Computed values

ScZrV<sub>2</sub>Bi<sub>2</sub> (space group I4mm, no. 107) by PBEsol => incompressibility 104 GPa
ScCu<sub>2</sub>GaO<sub>4</sub> (space group P-3m1, no. 164) by PET-OMat-S (machine-learned potential) => cell volume per atom 12.3 Å³/atom